Calculated properties

[HSE06 on r2SCAN geometries] amorphous InGaZnO4 of low density (5.24 g/cm³), H atom (of a hydroxyl; nearest O at 0.968 and 2.16 Å; its O has Ga at 2.09 Å (which has 5 O), Ga at 2.10 Å (5 O), Zn at 2.15 Å (4 O)) at interstitial H (charge +1; as a hydroxyl; nearest metals Ga at 2.4 Å, Ga at 2.5 Å, Ga at 2.5 Å, Ga at 2.6 Å and Zn at 2.8 Å) (remark: such values missed their lab check, which had only other elements; a learned potential made the glass): ²H quadrupole coupling constant C_Q = 0.288 MHz, quadrupolar asymmetry parameter ηQ = 0.07
[transition-state theory on HSE06-D3(BJ)//r2SCAN+rVV10] (101) face of α-cristobalite (SiO₂) bearing 4.9 single silanols (≡Si–OH) per square nanometre, reaction O-H* + Si2H6 → O-SiH2(SiH3)* + H2 (first ligand exchange), 1.63 nm² cell (remark: r2SCAN+rVV10 missed its lab check on barriers): log10(k/s⁻¹) from the adsorbed state at 300 °C = -2.6, log10(k/s⁻¹) from the adsorbed state at 400 °C = -0.6
[r2SCAN+rVV10] hydroxylated m-HfO₂(1̄11) with terminal and bridging OH coverages of 2.3 and 2.3 nm⁻², C atom (bonded to H, O and C, and to O of the surface) of intact adsorbed butanal, coverage 0.76 per nm² (remark: a bond of the surface opens): bond distance R(C–H) = 1.10 Å, bond distance R(C–O) = 1.37 Å, carbon–carbon bond length = 1.52 Å, length of the C-O bond to the substrate = 1.46 Å, height along the surface normal, measured from the adsorbate-free slab's topmost heavy atom = 0.4 Å